DFT results

Compound  Case  Method  Result
transition state in the aqueous cleavage of the Si-C bond of Si(OSiH3)2(OH)-CH3 (a cluster model of a low-k organosilicate) by F⁻ with NH4⁺  3 further explicit waters, etchant at 1 mol/L, its parts already together, direct path with no adduct; at this point: Si-F forms, Si-C breaks and H transfer  ωB97M-V/SMD//B3LYP-D4  WBI of the Si–C bond to the leaving group 0.34; intrinsic atomic orbital partial charge on the central silicon atom 1.88 e; net atomic charge of the leaving C from IAO population analysis -0.89 e; Wiberg bond order of the Si–F bond being formed 0.45
second transition state in the aqueous cleavage of the Si-C bond of SiF3-CH2F (a cluster model of a low-k film, as made or after a plasma) by OH⁻  3 further explicit waters, etchant at 1 mol/L, associative path; at this point: Si-O forms, Si-C breaks and H transfer  ωB97M-V/SMD//B3LYP-D4  WBI of the Si–C bond to the leaving group 0.28; intrinsic atomic orbital partial charge on the central silicon atom 1.95 e; net atomic charge of the leaving C from IAO population analysis -0.38 e; Wiberg bond order of the Si–O bond being formed 0.43
TS2 for Si-C bond cleavage in Si(OH)3-CH3 by HF in water, a cluster model of a low-k organosilicate  no further explicit waters, etchant at 1 mol/L, associative path; at this point: Si-C breaks and H transfer  ωB97M-V/SMD//B3LYP-D4  WBI of the Si–C bond to the leaving group 0.40; intrinsic atomic orbital partial charge on the central silicon atom 1.93 e; net atomic charge of the leaving C from IAO population analysis -0.96 e
intermediate in the aqueous cleavage of the Si-C bond of Si(OSiH3)(OH)2-CH3 (a cluster model of a low-k organosilicate) by water (helped by NH3)  3 further explicit waters, etchant at 1 mol/L, associative path; at this point: adduct  ωB97M-V/SMD//B3LYP-D4  WBI of the Si–C bond to the leaving group 0.75; intrinsic atomic orbital partial charge on the central silicon atom 1.77 e; net atomic charge of the leaving C from IAO population analysis -0.92 e
first transition state in the aqueous oxidation of the Si-C bond of Si(OH)2F-CH2SiH3 (a cluster model of SiC or SiCO) by peracetic acid  3 further explicit waters, etchant at 1 mol/L, multistep oxidation; at this point: Si-O forms and H transfer  ωB97M-V/SMD//B3LYP-D4  WBI of the Si–C bond to the leaving group 0.76; intrinsic atomic orbital partial charge on the central silicon atom 1.84 e; net atomic charge of the leaving C from IAO population analysis -1.13 e; Wiberg bond order of the Si–O bond being formed 0.26
second transition state in the aqueous cleavage of the Si-C bond of SiF3-C(SiH3)3 (a cluster model of SiC or SiCO) by F⁻  3 further explicit waters, etchant at 1 mol/L, associative path; at this point: Si-O forms  ωB97M-V/SMD//B3LYP-D4  WBI of the Si–C bond to the leaving group 0.69; intrinsic atomic orbital partial charge on the central silicon atom 1.93 e; net atomic charge of the leaving C from IAO population analysis -1.45 e; Wiberg bond order of the Si–O bond being formed 0.07
first transition state in the aqueous cleavage of the Si-C bond of Si(OH)3-C6H5 (a cluster model of a low-k film, as made or after a plasma) by HF2⁻  3 further explicit waters, etchant at 1 mol/L, associative path; at this point: Si-F forms  ωB97M-V/SMD//B3LYP-D4  WBI of the Si–C bond to the leaving group 0.74; intrinsic atomic orbital partial charge on the central silicon atom 1.81 e; net atomic charge of the leaving C from IAO population analysis -0.43 e; Wiberg bond order of the Si–F bond being formed 0.19
second transition state in the aqueous oxidation of the Si-C bond of Si(OH)F2-CH2SiH3 (a cluster model of SiC or SiCO) by peracetic acid  3 further explicit waters, etchant at 1 mol/L, multistep oxidation; at this point: Si-O forms and H transfer  ωB97M-V/SMD//B3LYP-D4  WBI of the Si–C bond to the leaving group 0.74; intrinsic atomic orbital partial charge on the central silicon atom 1.83 e; net atomic charge of the leaving C from IAO population analysis -1.12 e; Wiberg bond order of the Si–O bond being formed 0.13
intermediate in the aqueous cleavage of the Si-C bond of SiF3-CH2SiH3 (a cluster model of SiC or SiCO) by OH⁻ with N(CH3)4⁺  3 further explicit waters, etchant at 1 mol/L, its parts already together, associative path; at this point: adduct  ωB97M-V/SMD//B3LYP-D4  WBI of the Si–C bond to the leaving group 0.74; intrinsic atomic orbital partial charge on the central silicon atom 1.90 e; net atomic charge of the leaving C from IAO population analysis -1.12 e; Si-O WBO (newly formed bond) 0.70
first transition state in aqueous cleavage of the Si-C bond of Si(CH3)(OH)2-CH3 (cluster model of a low-k organosilicate) by HF  3 further explicit waters, etchant at 1 mol/L, dissociative path; at this point: Si-C breaks and 3 H transfers  ωB97M-V/SMD//B3LYP-D4  WBI of the Si–C bond to the leaving group 0.41; intrinsic atomic orbital partial charge on the central silicon atom 1.79 e; net atomic charge of the leaving C from IAO population analysis -0.90 e